{"formula": "ThSrF6", "sg": "R-3, #148", "xc": "PET-MAD-S 1.6 (machine-learned potential)", "C44 [GPa]": 15.63, "νH": 0.380, "longitudinal wave speed cL in a polycrystal [km s⁻¹]": 3.434, "transverse sound velocity vt of the polycrystalline aggregate [km s⁻¹]": 1.512, "Debye temperature (elastic) [K]": 174.3}
{"formula": "InAgPtSc", "sg": "F-43m, #216", "xc": "HSE12", "mean atomic volume [Å³/atom]": 18.2}
{"formula": "GaAg4Y", "sg": "F-43m, #216", "xc": "r2SCAN meta-GGA", "crystal density [g/cc]": 8.416, "average nearest-neighbor distance [Å]": 2.897, "lattice constant a [Å]": 7.751, "mean distance between the gallium site and the 16 closest atoms [Å]": 3.249}
{"formula": "TaB2F8", "sg": "C2/m", "xc": "r2SCAN+rVV10", "length of lattice vector b [Å]": 4.848, "cell length c [Å]": 5.245, "crystal density [g/cc]": 4.027, "average nearest-neighbor distance [Å]": 1.455, "lattice parameter β (conventional cell) [°]": 100.2}